{"compound": "Ni2B", "space_group": "I4/mcm", "system": "Hf(Ni) center, substitution level 1/16", "method": "PBEsol", "energy of substitution [eV]": 0.1}
{"compound": "Al2PAs", "space_group": "R3m", "system": "P(As) (q = 0) center (site 2 of 4), simulation box of 48 atoms", "method": "r²SCAN", "mean outward relaxation of the nearest neighbours around the defect [Å]": -0.061, "maximum host-atom displacement Δr_max [Å]": 0.065}
{"compound": "NbAu4", "space_group": "I4/m", "method": "r²SCAN", "V/N [Å³/atom]": 17}
{"compound": "NbPd9Ag2", "space_group": "P4/mmm", "system": "Pd(Ag) (q = 0) center, simulation box of 24 atoms", "method": "HISS", "density of states within about 0.4 eV of the Fermi energy [states/eV per atom]": 0.463}